{"formula": "Sr₆As₂NS", "sg": "No. 14", "xc": "r²SCAN+rVV10", "mean Bader effective charge QB of Sr [e]": 1.34, "mean Bader effective charge QB of As [e]": -2.17, "mean Bader effective charge QB of N [e]": -2.05, "mean Bader effective charge QB of S [e]": -1.64}